Simulation summary

| Crystal | Case | Theory | Remark | Forward barrier [eV] | Reverse barrier [eV] |
|---|---|---|---|---|---|
| Si_3≡C• defect near the interface of SiO2 on the polar faces of 4H-SiC | 0.8 Å into the 4H-SiC from interface 2, the C face, (000-1), of 4H-SiC against SiO2, total charge 0, reaction: among the atoms of C• + HCl, a step that breaks Cl-H and forms Si-Cl and O-H | LC-ωPBE | one path at one site in one model; a more direct path may be much lower; not checked against measurements | 1.67 | 0.39 |